Calculated properties

Q: What does r2SCAN with spin–orbit coupling give for CoYSi₂ (space group Cmcm, orthorhombic) (remark: not checked against measurements)?
A: The a-axis Drude plasma energy squared is 24.9 eV², the bb component of the squared intraband plasma frequency, (ħω_p,bb)² is 7.82 eV² and the (ħω_p,c)² is 32.8 eV².